Calculations on L10 TiRh (-3% [001] uniaxial strain) with r²SCAN (remark: doubtful: the average over energy may be far from the value at the Fermi level itself, and can even change the other way) yield an average DOS within approximately ±0.2 eV of the Fermi level of 1.257 states/eV per atom.
With GGA-PBEsol, we obtain for MgScAg₂ in P4/mmm an average DOS within approximately ±0.2 eV of the Fermi level of 0.583 states/eV per atom, a Fermi-surface average of v_F of 5.681 10⁵ m/s, a modulus of rigidity (Hill average) of 30.53 GPa, a Young's modulus E in the Hill approximation of 81.03 GPa, a C11 of 94.82 GPa and a C12 of 67.79 GPa.
Calculations on MnV₄Co₂Pd in I4/mmm with GGA-PBEsol yield an average DOS within approximately ±0.2 eV of the Fermi level of 1.238 states/eV per atom, a spin polarisation of the electronic states near the Fermi level of 28.35 % and a largest local spin magnetic moment μ_spin of 1.220 μ_B.
With GGA-PBEsol, we obtain for Ti₆NiBi₂ in P6̄2m an average DOS within approximately ±0.2 eV of the Fermi level of 0.918 states/eV per atom, a modulus of rigidity (Hill average) of 59.22 GPa, a Young's modulus E in the Hill approximation of 152.0 GPa, a C11 of 198.2 GPa, a C12 of 93.16 GPa and a C13 of 80.81 GPa.
With r²SCAN, we obtain for Cu₃GaTe₄ in I4̄2m an average DOS within approximately ±0.2 eV of the Fermi level of 0.601 states/eV per atom, a modulus of rigidity (Hill average) of 14.70 GPa, a Young's modulus E in the Hill approximation of 40.68 GPa, a C11 of 68.73 GPa, a C12 of 53.11 GPa and a C13 of 52.69 GPa.
Calculations on FeGa in Pm3̄m (cell parameters taken from AgGa) with GGA-PBEsol yield an average DOS within approximately ±0.2 eV of the Fermi level of 1.459 states/eV per atom, a Fermi-surface average of v_F of 2.738 10⁵ m/s, a spin polarisation of the electronic states near the Fermi level of -74.57 % and a largest local spin magnetic moment μ_spin of 2.664 μ_B.
Calculations on ordered ReSi₀.₅Ge₀.₅ in P2₁ with HISS yield an average DOS within approximately ±0.2 eV of the Fermi level of 0.474 states/eV per atom.
With MS2, we obtain for NiAs-type scandium monotelluride (under +0.75% shear between [11̄00] and [112̄0]) an average DOS within approximately ±0.2 eV of the Fermi level of 0.764 states/eV per atom.
With MS-PBEl, we obtain for TiTa₇ in P4/mmm an average DOS within approximately ±0.2 eV of the Fermi level of 1.529 states/eV per atom.
Calculations on MnPt₂Co₃ in C2/m (+0.75% [010] uniaxial strain) with r²SCAN yield an average DOS within approximately ±0.2 eV of the Fermi level of 0.688 states/eV per atom, a spin polarisation of the electronic states near the Fermi level of -54.55 % and a largest local spin magnetic moment μ_spin of 3.814 μ_B.
With rev-vdW-DF2, we obtain for 1T''-VTe2 in C2/m an average DOS within approximately ±0.2 eV of the Fermi level of 0.574 states/eV per atom.
With r²SCAN, we obtain for Fe₂Ni in P3̄m1 ((112̄0)-plane biaxial strain: -3%) an average DOS within approximately ±0.2 eV of the Fermi level of 0.800 states/eV per atom, a Fermi-surface average of v_F of 3.591 10⁵ m/s, a spin polarisation of the electronic states near the Fermi level of -68.98 % and a largest local spin magnetic moment μ_spin of 2.655 μ_B.
Calculations on La₂Cu₃AlSn₄ in P4̄m2 with DFT-LDA yield an average DOS within approximately ±0.2 eV of the Fermi level of 0.238 states/eV per atom.
With GGA-PBEsol, we obtain for Ti₄N₃ in I4/mmm (at 5 GPa) an average DOS within approximately ±0.2 eV of the Fermi level of 0.522 states/eV per atom.
With DFT-LDA, we obtain for W₂RuCo₅ in Amm2 (-1.5% [010] uniaxial strain) an average DOS within approximately ±0.2 eV of the Fermi level of 0.851 states/eV per atom, an energy difference ΔE with respect to the unstrained lattice of 3.946 meV/atom and a uniaxial tensile stress (negative in compression) of -7.608 GPa.
With MS-PBEl, we obtain for Mg₄CeNdSi₄ in I4/mmm (under +2.25% shear between [110] and [001]) an average DOS within approximately ±0.2 eV of the Fermi level of 0.691 states/eV per atom, a spin polarisation of the electronic states near the Fermi level of 57.52 % and a largest local spin magnetic moment μ_spin of 2.841 μ_B.
Calculations on CuIrI₆ in C2/m with HSE06+D3(BJ) yield an average DOS within approximately ±0.2 eV of the Fermi level of 0.425 states/eV per atom.
With DFT-LDA, we obtain for AlBPSb in Pm ((001)-plane biaxial strain: -3%) an average DOS within approximately ±0.2 eV of the Fermi level of 0.183 states/eV per atom.
Calculations on CdCu₂ZnO₄ in Pmmm with rev-vdW-DF2 yield an average DOS within approximately ±0.2 eV of the Fermi level of 0.385 states/eV per atom.
Calculations on Pt (platinum) in R3̄m with WC yield an average DOS within approximately ±0.2 eV of the Fermi level of 1.839 states/eV per atom and a Fermi-surface average of v_F of 3.493 10⁵ m/s.
Calculations on AgScInAl in Pmmm (cell parameters taken from MgScInAl) with GGA-PBEsol yield an average DOS within approximately ±0.2 eV of the Fermi level of 0.567 states/eV per atom and a Fermi-surface average of v_F of 5.919 10⁵ m/s.
Calculations on V₂CrFe in Fm3̄m (under +1.5% shear between [110] and [001]) with BEEF-vdW yield an average DOS within approximately ±0.2 eV of the Fermi level of 0.532 states/eV per atom, a Fermi-surface average of v_F of 2.608 10⁵ m/s, an energy difference ΔE with respect to the unstrained lattice of 0.657 meV/atom and a shear stress of 1.193 GPa.
With DFT-LDA, we obtain for IrPtPdSi₃ in P4mm an average DOS within approximately ±0.2 eV of the Fermi level of 0.576 states/eV per atom.
Calculations on delta-AuSn in P6₃/mmc ((0001)-plane biaxial strain: -2%) with MVS yield an average DOS within approximately ±0.2 eV of the Fermi level of 0.332 states/eV per atom and a Fermi-surface average of v_F of 11.90 10⁵ m/s.
Calculations on a 2D sheet of GeInGaTe₄ with GGA-PBEsol yield an average DOS within approximately ±0.2 eV of the Fermi level of 0.297 states/eV per atom.
With AM05, we obtain for MoCu8 in I4/mmm an average DOS within approximately ±0.2 eV of the Fermi level of 0.500 states/eV per atom.
With r²SCAN, we obtain for GdScSi in I4/mmm ((001)-plane biaxial strain: +3%) an average DOS within approximately ±0.2 eV of the Fermi level of 0.440 states/eV per atom, a spin polarisation of the electronic states near the Fermi level of 65.73 % and a largest local spin magnetic moment μ_spin of 7.015 μ_B.
Calculations on ordered Sn₀.₅Ge₀.₃Si₀.₂ in Imm2 with MS0 yield an average DOS within approximately ±0.2 eV of the Fermi level of 0.048 states/eV per atom.
With optB88-vdW, we obtain for V2RhPt in P4/mmm an average DOS within approximately ±0.2 eV of the Fermi level of 0.986 states/eV per atom and a Fermi-surface average of v_F of 3.791 10⁵ m/s.
Calculations on Ti₂Cu₂Co₂ZnAl in P4̄m2 with WC yield an average DOS within approximately ±0.2 eV of the Fermi level of 0.923 states/eV per atom.
With GGA-PBEsol, we obtain for Mn2InAl in P4/mmm an average DOS within approximately ±0.2 eV of the Fermi level of 0.433 states/eV per atom, a Fermi-surface average of v_F of 4.308 10⁵ m/s, a spin polarisation of the electronic states near the Fermi level of -26.08 %, a modulus of rigidity (Hill average) of 74.45 GPa, a Young's modulus E in the Hill approximation of 187.3 GPa and a C11 of 270.5 GPa.
Calculations on TaS₂ (tantalum disulfide) in R3̄m (uniaxially strained by -3% along [112̄0], zero transverse strain) with r2SCAN+D3(BJ) yield an average DOS within approximately ±0.2 eV of the Fermi level of 0.462 states/eV per atom, a Fermi-surface average of v_F of 5.669 10⁵ m/s, an energy difference ΔE with respect to the unstrained lattice of 10.42 meV/atom and a uniaxial tensile stress (negative in compression) of -5.747 GPa.